Calculated properties

Formula; Space group; System; Functional; Remark; Result
reaction Pt(Cp)* + H* → Pt* + CpH* on Pt(111); -; -; harmonic transition-state theory on r²SCAN+rVV10//rev-vdW-DF2; "the same calculation in rev-vdW-DF2 missed its lab check on barriers; the saddle is only one stage's, and another may be higher; DFT didn't follow the whole path"; "log10(k_f/s⁻¹) at 200 °C, per site at unit coverages -1.0; log10(k_f/s⁻¹) at 300 °C, per site at unit coverages 1.4; log10(k_f/s⁻¹) at 400 °C, per site at unit coverages 3.1; log10 of the backward rate constant in site⁻¹ s⁻¹ at 300 °C and unit coverages 5.3"
HfSiO4; I41/amd; B on Si's site next to F on O's site, in its lowest form at each charge; DFT-HSE06; not checked against measurements; "donor level (0/+1) above E_v 0.38 eV; linear pressure coefficient of ε(+1/0) − E_VBM -12 meV/GPa; rate of change with pressure of E_C − E_T for the (+1/0) level 37 meV/GPa"
c-boron nitride; -; sulfur–hydrogen defect pair (S_N–Hᵢ), charge +1, spin 1/2, about Cs symmetry, nucleus: B with 4 N at 1.53 to 1.59 Å, 2.21 Å from the atom with the most spin, mean of 2 alike; PBEsol on HSE06 geometries; this charge is never the stable one; "isotropic hyperfine parameter a for ¹¹B 13.8 MHz; axial part b of the boron-11 hyperfine tensor (where A∥ = a + 2b) 0.93 MHz; ¹¹B nuclear quadrupole coupling eQV_zz/h -0.45 MHz; Voronoi atomic spin population ρ 0.021 electrons"
Ru(101̄0) with one top-layer Ru atom replaced by H; -; H displaced to one side of the vacant site, energy includes forming the vacancy; RPBE on rescaled rev-vdW-DF2 geometries; "the same calculation in rev-vdW-DF2 missed its lab check on pure metals; metastable, as the impurity lies lower away from the site"; "H-for-Ru substitution energy vs. ½ H₂(g) and bulk Ru 0.65 eV; ΔE_seg (this site minus the equivalent site at 4.6 Å depth) -1.80 eV"
gas-phase adduct of Ti(NH₂)₃I with NH₃ preceding protonolysis to Ti(NH₂)₄ and HI; -; S = 0; ωB97M-V//ωB97X-D3(BJ); not checked against measurements; H_rel (298 K, separated reactants as zero) -44.1 kJ mol⁻¹
bare m-WO₃(001) with adsorbed OH; -; coverage 0.92 × 10¹⁴ cm⁻², molecular state; RPBE-D3//r²SCAN+rVV10; not checked against measurements; adsorption energy (negative if bound) -0.68 eV
the gas-phase protolysis WHCl5 + H2 → WH2Cl4 + HCl; -; -; CCSD(T)//ωB97X-D3(BJ); "the same calculation in ωB97M-V missed its lab check on activation energies; a lower saddle may exist; its basis overbinds saddles with such heavy atoms, so the barrier is probably too low"; enthalpy of the singlet transition state relative to the separated reactants at 298 K 88.3 kJ mol⁻¹
amorphous In-Ga-Zn oxide (In:Ga:Zn = 1:3:6); -; O atom (bonded to 1 Ga and 3 Zn at 1.91 to 2.10 Å), defect-free, quenched sample 6; DFT-r2SCAN; "such values missed their lab check; a learned potential made the glass; the sign means little, as η is near 1"; "¹⁷O C_Q -2.42 MHz; asymmetry parameter η of the electric field gradient tensor 0.93"